Computed values

We ran rev-vdW-DF2 on Ga$_4$AlInN$_6$ (space group Cmmm, orthorhombic) (+1.6% [001] uniaxial strain) and found that its volume per atom is 10.3 Å^3/atom.

We ran DFT (PBEsol) on Ca3Al3Sn2TaO14 (space group P321) and found that its formation enthalpy is -2.68 eV per atom.

When Hf2FeSi (space group Pmmn) is calculated with MACE-MPA-0 (machine-learned potential), the Debye temperature (elastic) is 306.2 K.

When Pb$_2$CrWO$_6$ (space group Fm$\bar{3}$m, cubic) (-1.6% [110] uniaxial strain) is calculated with DFT (PBEsol), the volume per atom is 12.0 Å^3/atom.

When hexagonal ZnTiO$_3$ (-1% [0001] uniaxial strain) is calculated with hybrid DFT (HSE06), the average lateral strain is 0.212 %.

We ran SevenNet-l3i5+D3(BJ) (machine-learned potential) on CuAlSSe (space group P1, triclinic) (ordered P1 structure with 58% unlike-atom pairs) and found that its energy difference ΔE with respect to the I212121 ordered configuration is -1.023 meV atom⁻¹.

When CuPt (space group Pmma, orthorhombic) is calculated with DFT (PBEsol), the cell length a is 4.336 Å, the b lattice parameter is 2.759 Å, the c-axis length is 4.431 Å, the volumetric mass density is 16.20 g/cm^3 and the average nearest-neighbor distance ⟨d$_{NN}$⟩ is 2.589 Å. As measured, CuPt (hongshiite, R-3m) has a density of 15.63 g/cm³.

When RuFe2ZnC (space group P4/mmm) (+1.2% uniaxial strain along [001]) is calculated with PBEsol+DMFT, the max. long-lived d moment (PM state) is 1.381 μB, the max. d-shell μ$_{inst}$ is 2.086 μB and the quasiparticle mass enhancement factor m*/m$_b$ is 3.659.

When Au$_8$Ag (space group I4/mmm, tetragonal) is calculated with SevenNet-l3i5 (machine-learned potential), the volume per atom is 18.1 Å^3/atom.

We ran DFT (r2SCAN) on Mg$_2$CuInS$_4$ (space group I$\bar{4}$2m, tetragonal) (remark: doubtful) and found that its hole conductivity effective mass (directional harmonic mean) is 0.821 m_e.

We ran DFT (PBEsol) on In$_4$AlN$_4$Sb (space group R3m, rhombohedral) (under biaxial strain of -1% in the (0001) plane) and found that its volume per atom is 16.8 Å^3/atom.

We ran hybrid DFT (HSE06) on Hf$_4$CN$_2$ (space group P1, triclinic) (remark: doubtful: it includes the strain energy of another functional's geometry) and found that its energy difference ΔE with respect to the C2/m ordered configuration is -37.49 meV atom⁻¹.